{"compound": "famatinite (Cu3S4Sb)", "system": "uniaxial ε_[100] = +2%, ε⊥ = 0", "lab value": "unstrained Cu3S4Sb (famatinite, I-42m): band gap 0.74 eV (298 K)", "method": "HSE", "remark": "doubtful", "calculated smallest direct gap [eV]": 0.786}
{"compound": "BiNa3Se4", "space_group": "#121", "method": "TASK", "remark": "doubtful", "effective mass of electrons [mₑ]": 3.06}
{"compound": "CGaTa3", "space_group": "#63", "method": "r²SCAN", "volume [Å³/atom]": 14.6}
{"compound": "BeS4TeZn4", "space_group": "#160", "method": "vdW-DF3-opt2", "ΔHf [eV atom⁻¹]": -0.77}
{"compound": "InBSb2", "space_group": "P-4m2", "system": "+1.6% uniaxial strain along [001]", "method": "HISS+SOC", "N(E) within ~0.2 eV of EF [states/eV per atom]": 0.029}
{"compound": "chalcopyrite GeSb2Zn", "space_group": "#122", "system": "(001) plane strained biaxially by -3%", "method": "HSE", "calculated smallest direct gap [eV]": 0.535, "strain energy per atom [meV atom⁻¹]": 14.92, "mean in-plane stress (negative in compression) [GPa]": -2.851}
{"compound": "GaPdSrZn", "space_group": "#160", "method": "GGA-PBEsol", "remark": "without LO-TO splitting", "maximum zone-center phonon frequency (no LO-TO splitting) [1/cm]": 217}
{"compound": "As2Ga5N3", "space_group": "#160", "system": "(10-10)-plane biaxial strain: +2%, cell clamped out of plane", "method": "GGA-PBEsol", "lowest optical-branch frequency at the BZ center (negative for an imaginary mode) [1/cm]": 47.04}